Calculated properties

B2 Nb1 (P6/mmm, no. 191), Hf diffusing by the vacancy mechanism, occupying the Nb lattice site, associated with a missing Nb atom; r2SCAN (remark: this method missed its lab check; the ideal crystal is unstable in this method); diffusion activation energy at constant vacancy concentration 6.25 eV